DFT results

| Crystal | Case | Theory | Remark | Minimum interatomic distance between O of the adsorbed molecule and H of the inhibitor layer [Å] | Vertical distance of the precursor's Ru above the undisturbed layer's highest heavy atom [Å] | net Bader charge of the adsorbed molecule [e] |
|---|---|---|---|---|---|---|
| clean (0001) surface of ruthenium | RuO4 adsorbed on a full inhibitor layer of acetic acid (bound by AcOH → C2H3O2* + ½ H2; 7.6 per nm²), 1.57 nm² periodic slab model | r2SCAN+rVV10 | the adsorbed precursor is ionized, so this holds only at about one per cell | 2.40 | 3.1 | -0.58 |